Simulation summary

Formula	Theory	Remark	Transition level above valence band (+1/0) [eV]	Transition level below conduction band (+1/0) [eV]	Transition level relative to the vacuum level (+1/0) [eV]	Transition level above valence band (0/-1) [eV]	Transition level below conduction band (0/-1) [eV]	Transition level relative to the vacuum level (0/-1) [eV]
Zn_Mo point defect in suspended monolayer 2H-MoS₂	r2SCAN+rVV10 with spin–orbit coupling	such values missed their lab check	0.04	1.69	-6.08	0.91	0.82	-5.21